CN4Si2 (P21/m) | PBEsol | mean distance from the C site to its 4 nearest neighbours: 1.524 Å
Fe2O6PbSn (Fm-3m) | PET-OMat-S (machine-learned potential) | lowest optical phonon at the zone centre (negative if imaginary): -198.4 cm⁻¹
ordered Zr0.25Hf0.75O2 (Cmmm), strained +5.4% in shear between [001] and [100] | PBEsol | mean electron mass: 0.80 electron masses
Ge4NiPd2Zr (Pm) | r2SCAN (remark: doubtful: it relaxed to a cell whose proportions differ from the given one's by over 8%) | calculated band gap: 0.00 eV